According to PET-OMat-S (machine-learned potential), ScFe4As2 (P4_2/mnm) (remark: without LO-TO splitting) has an ω_max(Γ) of 336 1/cm.

At the PBEsol level, Pd3NiSb8 (R-3) (remark: without LO-TO splitting) shows an ω_max(Γ) of 218 1/cm.